Compound & Case & Method & Remark & Lowest unoccupied energy level of the slab relative to vacuum after the reaction step and removal of any gaseous product [eV] \\
\hline
Si(111):H (1 H per top Si) & etch step (*Si)3Si(OH) + H2O(g) + H2O(g) → (*Si)2Si(OH)2 + *SiH + H2O(g) (H2O breaking the Si-Si back bond, with a second H2O as the proton's relay), A_cell = 1.15 nm² & r2SCAN+rVV10 & its k-points omit Γ, so the gap may be too wide & -3.54 \\